Simulation summary

Calculations on beta-gallium selenide (temperature: 300, carriers: holes, doping: 19) with r2SCAN meta-GGA yield a ratio of the best axis's peak power factor with holes at 300 K by AMSET to the worst axis's at that doping of 5.4, a holes' deformation potential of 3.3 eV and an electronic permittivity, as AMSET was given it of 6.9.